First-principles data

Formula & Symmetry & Case & Method & Result \\
\hline
As₂Te₂Se & R3̄m & nitrogen at an interstitial site & the study of a defect (r2SCAN+rVV10, against HSE06's band edges) & defect's formation energy in mid-gap, under the growth that favours it 2.96 eV; interstitial's formation energy in mid-gap, from its element 1.93 eV \\
CuZn₂AlTe₄ (copper zinc aluminum telluride) & I4̄2m & magnesium dopant on an aluminum site & the study of a defect (r2SCAN, against HSE06's band edges) & defect's formation energy in mid-gap, under the growth that favours it -0.11 eV \\
MgCdGe₂P₄ & I4̄ & lithium dopant on a magnesium site & the study of a defect (r2SCAN, against HSE06's band edges) & defect's formation energy in mid-gap, under the growth that favours it 0.52 eV; defect's formation energy in mid-gap on its cheapest site, under the growth that favours it 0.52 eV \\
8H-silicon carbide & - & titanium dopant on a silicon site & the study of a defect (r2SCAN, against HSE06's band edges) & defect's formation energy in mid-gap, under the growth that favours it 2.34 eV \\
ZnIn2SnP4 & I-42m & Cd on Sn's site & the study of a defect (r2SCAN, against HSE06's band edges) & defect's formation energy in mid-gap, under the growth that favours it 1.07 eV \\
In7AlAs8 & F-43m & Mg on In's site & the study of a defect (r2SCAN+rVV10, against HSE06's band edges) & defect's formation energy in mid-gap, under the growth that favours it 0.52 eV \\
Cu₂MgIn₂S₅ (copper magnesium indium sulfide) & C222₁ & copper-on-magnesium antisite defect & the study of a defect (r2SCAN, against HSE06's band edges) & defect's formation energy in mid-gap, under the growth that favours it 0.10 eV \\
TiSnO4 & Cmmm & Ga on Ti's site & the study of a defect (r2SCAN, against HSE06's band edges, with one trapped carrier's self-interaction removed) & defect's formation energy in mid-gap, under the growth that favours it 0.75 eV \\
ZnBeS₂ (zinc beryllium sulfide) & R3m & oxygen dopant on a sulfur site & the study of a defect (r2SCAN, against HSE06's band edges) & defect's formation energy in mid-gap, under the growth that favours it 1.72 eV; defect's formation energy in mid-gap on its cheapest site, under the growth that favours it 1.72 eV \\
Cu₂CdSnSe₃S & Cm & lithium at an interstitial site & the study of a defect (r2SCAN, against HSE06's band edges) & defect's formation energy in mid-gap, under the growth that favours it 0.60 eV; interstitial's formation energy in mid-gap, from its element -1.29 eV \\
Mg4CdTe5 & P3m1 & Bi on Te's site & the study of a defect (r2SCAN+rVV10, against HSE06's band edges) & defect's formation energy in mid-gap, under the growth that favours it 1.14 eV \\
yttrium gallium garnet (Y₃Ga₅O₁₂) & - & selenium at an interstitial site & the study of a defect (r2SCAN, against HSE06's band edges) & defect's formation energy in mid-gap, under the growth that favours it 6.14 eV; interstitial's formation energy in mid-gap, from its element 6.14 eV \\
CdZn₃Se₄ (cadmium zinc selenide) & P4̄3m & sulfur at an interstitial site & the study of a defect (r2SCAN, against HSE06's band edges) & defect's formation energy in mid-gap, under the growth that favours it 2.01 eV; interstitial's formation energy in mid-gap, from its element 1.75 eV \\
NaAgCl₄ (sodium silver chloride) & P2₁/c & hydrogen at an interstitial site & the study of a defect (r2SCAN+rVV10, against HSE06's band edges, with one trapped carrier's self-interaction removed) & defect's formation energy in mid-gap, under the growth that favours it 0.33 eV \\
Sr₂ZnS₃ (strontium zinc sulfide) & Pnma & silver dopant on a zinc site & the study of a defect (r2SCAN, against HSE06's band edges, with one trapped carrier's self-interaction removed) & defect's formation energy in mid-gap, under the growth that favours it -0.34 eV \\
MgGeAs2 & I-42d & Co on Ge's site & the study of a defect (r2SCAN, against HSE06's band edges) & defect's formation energy in mid-gap, under the growth that favours it 2.28 eV \\
InAl₃P₄ (indium aluminum phosphide) & P4̄3m & iron dopant on an aluminum site & the study of a defect (r2SCAN, against HSE06's band edges) & defect's formation energy in mid-gap, under the growth that favours it 1.52 eV \\
Cu₂CdGeSeS₃ & Cm & palladium at an interstitial site & the study of a defect (r2SCAN, against HSE06's band edges) & defect's formation energy in mid-gap, under the growth that favours it 2.08 eV; interstitial's formation energy in mid-gap, from its element 1.22 eV \\
Sr₂Sc₂O₅ (strontium scandium oxide) & C2/m & vanadium dopant on a scandium site & the study of a defect (r2SCAN, against HSE06's band edges) & defect's formation energy in mid-gap, under the growth that favours it -0.47 eV \\
Cu2ZnGeTe3S & Cm & interstitial Cl & the study of a defect (r2SCAN+rVV10, against HSE06's band edges) & defect's formation energy in mid-gap, under the growth that favours it 2.22 eV; interstitial's formation energy in mid-gap, from its element 0.74 eV \\
Ag₂Ga₂Se₃S & C2 & cobalt at an interstitial site & the study of a defect (r2SCAN, against HSE06's band edges) & defect's formation energy in mid-gap, under the growth that favours it 1.59 eV; interstitial's formation energy in mid-gap, from its element 1.46 eV \\
Ag₂Ga₂SeS₃ & C2 & sodium dopant on a gallium site & the study of a defect (r2SCAN, against HSE06's band edges) & defect's formation energy in mid-gap, under the growth that favours it 1.76 eV; defect's formation energy in mid-gap on its cheapest site, under the growth that favours it 1.76 eV \\
3R β-copper thiocyanate & - & phosphorus at an interstitial site & the study of a defect (r2SCAN, against HSE06's band edges) & defect's formation energy in mid-gap, under the growth that favours it 3.26 eV; interstitial's formation energy in mid-gap, from its element 2.14 eV \\
MgCd₂ZnSe₄ (magnesium cadmium zinc selenide) & I4̄ & sodium dopant on a cadmium site & the study of a defect (r2SCAN+rVV10, against HSE06's band edges, with one trapped carrier's self-interaction removed) & defect's formation energy in mid-gap, under the growth that favours it 0.57 eV; defect's formation energy in mid-gap on its cheapest site, under the growth that favours it 0.57 eV \\